With PBE, we obtain for a (11$\bar{2}$0)-oriented Ga$_{3}$P$_{2}$As surface in P3m1, #156 (7.8 Å thick) (remark: doubtful: it includes the strain energy of another functional's geometry) a surface energy of 0.64 J/m².

Calculations on a (11$\bar{2}$0)-oriented NaBiS$_{2}$ surface in R$\bar{3}$m, #166 (6.1 Å thick) with CHGNet 0.3.0 (machine-learned potential) yield a surface energy of 0.21 J/m².

Calculations on a (11$\bar{2}$0)-oriented CSi$_{3}$ surface in R3m, #160 (6.6 Å thick) with LDA (remark: doubtful: it includes the strain energy of another functional's geometry) yield a surface energy of 1.24 J/m².

With PET-OMat-S (machine-learned potential), we obtain for a (010)-oriented Co$_{3}$NiCu surface in Imm2, #44 (3.5 Å thick) a surface energy of 2.28 J/m².

With PBE, we obtain for a (010)-oriented TaNbAsP surface in Pc, #7 (14.5 Å thick) a surface energy of 1.88 J/m².

With r2SCAN, we obtain for a (100)-oriented SiGeN$_{2}$O surface in P2$_{1}$, #4 (19.1 Å thick) a surface energy of 1.83 J/m².

Calculations on a (110) slab of rutile (TiO$_{2}$) (6.5 Å thick) with PBE+U (remark: doubtful: it includes the strain energy of another functional's geometry) yield a surface energy of 0.54 J/m². Experiment gives TiO2 (rutile, P42/mnm) a mean surface energy of 2.2 J/m² (surface enthalpy).

With LAK, we obtain for the (110) surface of chalcopyrite AgInSe2 in I-42d (6.6 Å film) (remark: doubtful: it includes the strain energy of another functional's geometry) a surface energy of 0.40 J/m².

With PBEsol, we obtain for a (001)-oriented Mo$_{2}$C surface in Pbcn, #60 (10.4 Å thick) a surface energy of 3.57 J/m².

Calculations on a (10$\bar{1}$0)-oriented HfZr$_{2}$CN$_{2}$ surface in P$\bar{3}$m1, #164 (5.6 Å thick) with PBE (remark: doubtful: it includes the strain energy of another functional's geometry) yield a surface energy of 2.76 J/m².

With vdW-DF-cx, we obtain for a (0001)-oriented beta-Si$_{3}$N$_{4}$ surface (4.4 Å thick) (remark: doubtful: it includes the strain energy of another functional's geometry) a surface energy of 3.28 J/m². Measurements on Si3N4 (phase not stated) find a mean surface energy of 1.8 J/m² (clean powder surface).

Calculations on a (111)-oriented gamma′-TiNi$_{3}$ surface (8.2 Å thick) with r²SCAN+rVV10 (remark: doubtful: it includes the strain energy of another functional's geometry) yield a surface energy of 2.67 J/m².